Simulation summary

* tausonite (SrTiO<sub>3</sub>): DFT-LDA average electron effective mass 0.52 m0; vs measured: electron mass = 1.3 m_e (density-of-states, degenerate n-type, Schottky barrier tunnelling)
* BeZn<sub>6</sub>Te<sub>7</sub> (R3): r²SCAN-L formation energy from the elements -0.52 eV atom⁻¹
* AlSI (P2<sub>1</sub>/m): r²SCAN+D3(BJ) calculated min. direct gap 1.859 eV
* C<sub>7</sub>H<sub>3</sub>F<sub>2</sub>As (P2<sub>1</sub>/m): rVV10 frequency of the lowest Γ-point optical mode (negative values denote imaginary frequencies) 26.89 cm-1
* Zr<sub>3</sub>NiO (Cmcm), biaxial ε<sub>∥</sub> = +2.25%, (010) plane: r²SCAN longest Ni–X distance (X = first-shell neighbor) 2.679 Å, lattice strain perpendicular to the (010) planes -1.754 %
* C<sub>28</sub>H<sub>16</sub>N<sub>2</sub> (C2/c), under an applied pressure of 1.5 GPa: PET-MAD-S 1.6+D3(BJ) (machine-learned potential) (remark: doubtful: it relaxed to a cell whose proportions differ from the given one's by over 8%; without LO-TO splitting) top zone-centre optical mode 3219 cm-1
* TaNb<sub>4</sub>W<sub>5</sub> (P4/mmm): r²SCAN mean atomic volume 16.8 Å^3/atom
* MoCo (Pm-3m): WC (remark: not the ground state) DOS near E<sub>F</sub> (about ±0.2 eV) 1.619 states/eV per atom, avg. Fermi velocity v<sub>F</sub> 3.133 10⁵ m/s, DOS spin polarization near E<sub>F</sub> -26.51 %, maximum local spin moment 1.503 μB
* BaGdO<sub>6</sub>I (P312): SCAN+rVV10 mean atomic volume 16.8 Å^3/atom
* Sr<sub>2</sub>CuPd<sub>3</sub>P<sub>4</sub> (P-4m2): PET-OMat-S (machine-learned potential) (remark: without LO-TO splitting) top zone-centre optical mode 285 cm-1
* V<sub>6</sub>WFe (Amm2): r²SCAN calculated E<sub>g</sub> 0.00 eV
* ZrCrIr<sub>6</sub> (P4/mmm): r²SCAN+SOC calculated E<sub>g</sub> 0.00 eV
* Hf<sub>5</sub>N<sub>4</sub> (R-3m): r²SCAN mean atomic volume 12.7 Å^3/atom
* HfTiTl4Al6 (I-42m): v2-sregTM DOS near E<sub>F</sub> (about ±0.4 eV) 0.459 states/eV per atom
* InAl3N3Sb (Cm): GGA-PBEsol crystal density 4.757 g/cc, nearest-neighbor distance averaged over all atoms 2.027 Å, a-axis lattice constant 12.56 Å, lattice parameter b 3.112 Å, cell parameter along the c axis 8.529 Å, angle between the a and c axes of the conventional cell 131.2 deg
* NiRu<sub>6</sub>Al (P4/mmm): r²SCAN mean atomic volume 13.2 Å^3/atom
* Fe5Ga3 (Cmmm): GGA-PBEsol mean atomic volume 11.5 Å^3/atom
* C<sub>20</sub>H<sub>16</sub> (P-1), under an applied pressure of 3 GPa: HISS (remark: doubtful) average electron effective mass 2.99 m0
* La<sub>2</sub>Pd<sub>4</sub>Al<sub>3</sub>Si (P-4m2), using the La<sub>2</sub>Pd<sub>4</sub>Ga<sub>3</sub>Si cell parameters: r²SCAN+SOC (remark: doubtful) DOS near E<sub>F</sub> (about ±0.2 eV) 0.565 states/eV per atom
* InCrO<sub>2</sub> (C2/m), biaxial ε<sub>∥</sub> = +1.5%, (010) plane: r²SCAN longest In–X distance (X = first-shell neighbor) 2.292 Å, lattice strain perpendicular to the (010) planes -0.779 %
* SrAlBr<sub>6</sub> (Fm-3m): GGA-PBEsol formation energy from the elements -1.30 eV atom⁻¹
* Ta<sub>3</sub>Cr<sub>2</sub>Mo<sub>4</sub> (P-3m1), uniaxial [1-100] strain of +2.25%: optB88-vdW DOS near E<sub>F</sub> (about ±0.2 eV) 0.622 states/eV per atom
* BAl<sub>4</sub>N<sub>2</sub>P<sub>3</sub> (I-4m2): r²SCAN crystal density 2.810 g/cc, nearest-neighbor distance averaged over all atoms 2.013 Å, a-axis lattice constant 3.411 Å, B-site bond length averaged over the 4 nearest neighbours 2.023 Å
* α-KrF2 (I4/mmm), at 1.5 GPa: GLLB-SC (remark: doubtful: the differences between the cells may be largely numerical noise or rounding) hole effective mass m<sub>h</sub>* harmonically averaged over directions 3.636 m0
* hexagonal NbB<sub>2</sub>: r²SCAN single-crystal elastic constant C13 190.8 GPa, single-crystal elastic constant C33 449.1 GPa, single-crystal elastic constant C44 224.5 GPa, Poisson's ratio (Voigt–Reuss–Hill average) 0.213, longitudinal sound speed in the polycrystalline material 9.178 km/s, transverse elastic wave velocity in the polycrystal 5.544 km/s
* Mo<sub>3</sub>Ir<sub>2</sub>Ni (P-6m2): vdW-DF-C09 calculated E<sub>g</sub> 0.00 eV
* InScGe<sub>2</sub>O<sub>7</sub> (C2): HSE calculated min. direct gap 4.748 eV, hole effective mass m<sub>h</sub>* harmonically averaged over directions 1.513 m0
* SnY<sub>4</sub>S<sub>7</sub> (P-3m1): HSE calculated E<sub>g</sub> 2.07 eV
* 33R-SiC: GFN1-xTB (tight binding) calculated min. direct gap 3.038 eV; vs measured: SiC (cubic, F-43m): smallest direct gap = 6.0 eV (300 K)
* ScCuP<sub>2</sub>Se<sub>6</sub> (P-31c): rev-vdW-DF2 formation energy from the elements -0.48 eV atom⁻¹
* Mn<sub>5</sub>CoNi (R3m), biaxial ε<sub>∥</sub> = -2%, (0001) plane: HSE mean atomic volume 9.9 Å^3/atom
* KMnF3 (I4/mcm), +3% uniaxial strain along [001], other dimensions held: r²SCAN (remark: not the ground state) magnetization M 1.00 μB per atom